DFT results

Formula & System & Theory & Remark & Result \\
\hline
amorphous indium zinc oxide with an atomic In:Zn ratio of 1:2 & Zn atom (bonded to 4 O; 2.87 Å from the defect) at interstitial H (charge -1; as H on metal; nearest metals Zn at 1.8 Å, In at 2.0 Å, In at 2.1 Å, Zn at 2.9 Å and Zn at 2.9 Å) & r²SCAN & such values missed their lab check; a learned potential made the glass; usually not the lowest form at this charge; includes a lasting rearrangement of the glass & nuclear quadrupole coupling constant C_Q of ⁶⁷Zn 5.8 MHz; asymmetry η$_Q$ of the quadrupole coupling tensor 0.31 \\
amorphous In-Ga-Zn oxide (In:Ga:Zn = 5:1:6) & Zn atom (bonded to 5 O; 3.98 Å from the defect) at an O vacancy holding two H (charge 0; as two H on metals; the missing O was bonded to 4 Zn; nearest metals Zn at 1.9 Å, Zn at 1.9 Å, Zn at 1.9 Å, Zn at 2.2 Å and Ga at 3.5 Å) & LAK on r²SCAN geometries & such values missed their lab check; a learned potential made the glass; the sign means little, as η is near 1 & nuclear quadrupole coupling constant C_Q of ⁶⁷Zn -19.4 MHz \\